Simulation summary

PBE predicts that BaHg₂Si₂Se₇ in Pc (+3% biaxial strain in (001), no Poisson relaxation) (remark: doubtful) has a hole mass (harmonic mean over directions) of 1.096 m_e.